First-principles data

ωB97X-D3(BJ) predicts that the bimolecular gas-phase insertion step SiCl2 + MoOF4 → MoO(SiCl2F)F3 has a Hirshfeld charge on the Mo in the product of 0.93 e and a Hirshfeld charge on the Si in the product of 0.29 e.

RPBE on r²SCAN+rVV10 geometries gives indium adatom on freestanding polycrystalline-type graphene with a 21.8° tilt grain boundary of pentagon-heptagon (5-7) dislocations (remark: the same calculation in r2SCAN+rVV10 missed its lab check) a binding energy (at its deepest site, against the free atom, positive if bound) of 0.94 eV, an energy relative to the free atom (at the transition state for passing through) of 7.69 eV, an energy relative to an adatom on the pristine sheet (at its deepest site) of -0.57 eV and an energy relative to an adatom on the pristine sheet (at the transition state for passing through) of 8.05 eV.

r²SCAN+rVV10 gives the reaction O-H* + Hf(NMe2)4 → O-Hf(NMe2)3* + HNMe2 (Hf(NMe2)4 = tetrakis(dimethylamido)hafnium) at a full inhibitor layer of 1,3-dimethylimidazol-2-ylidene (bound by IMe + H* → C5H9N2*; 0.7 per nm²) on amorphous SiO2 with 4.1 OH/nm² (A = 1.45 nm² per cell) (remark: not checked against measurements; from a constrained structure, not a true saddle; one patch of a glass that a learned potential made; the slab has a lower form) a transition-state energy (relative to the separated reactants) of -0.86 eV and an activation barrier (from the adsorbed state) of 0.55 eV.

rev-vdW-DF2 predicts that the band of the Hf-O stretch of O bonded to two Al and Hf (mixed with the skeletal bend at Al bonded to six O; Al-O stretch of O bonded to two Al and Hf; one mode per cell) at the reacting site after the step O-H* + HfI4 → O-HfI3* + HI on hydroxylated α-Al2O3(0001) slab bearing 15.3 bridging OH per square nanometer of surface (in-plane cell area of 1.4 nm²) (remark: the product may have lower forms) has a mean length of the stretching bonds of 1.963 Å.

transition-state theory on rev-vdW-DF2//r²SCAN+rVV10 gives the reaction Hf(NMe2)4 → Hf(NMe2)3* + NMe2* (Hf(NMe2)4 = tetrakis(dimethylamido)hafnium) on amorphous Ta2O5 with 4.7 OH/nm² (supercell area 1.27 nm², p_gas = 10 Pa) (remark: this method missed its lab check on sticking probabilities; crowded by its periodic images; one patch of a glass that a learned potential made; the slab has a lower form; with estimated vibrations) a log10 of the rate constant of the reaction from the adsorbed state in s⁻¹ (250 °C) of 8.8.

scalar-relativistic Hartree-Fock predicts that a two-atom system of uncharged C and Re in free space (lowest-energy electronic solution found, head-on encounter, energy as E_CM) (remark: not checked against measurements; lacks spin-orbit coupling, which matters here) has a distance of closest approach (at 1 eV) of 1.426 Å, a distance of closest approach (at 3 eV) of 1.362 Å, a distance of closest approach (at 10 eV) of 1.225 Å, a distance of closest approach (at 30 eV) of 1.058 Å and a distance of closest approach (at 100 eV) of 0.846 Å.

r²SCAN-D4//ωB97X-D3(BJ) gives cleavage of the Mo(CO)3–H bond in gas-phase MoH(CO)3 (remark: not checked against measurements) a bond dissociation energy at 0 K of 1.72 eV.

r2SCAN gives F_i in zinc-blende SiGe (F-43m) (ordered alloy, total magnetic moment 0 μB for q = +1 and 1 μB for q = 0) (remark: the same atoms are lower as another defect; one charge is never the lowest (negative U); from an extrapolated curve; such barriers missed their lab check, and real ones can be far lower) a classical capture barrier from the configuration-coordinate curves (electron capture at charge +1) of 0.00 eV, a Marcus capture barrier (electron capture at charge +1) of 0.00 eV and a Marcus capture barrier (hole capture at charge 0) of 0.15 eV.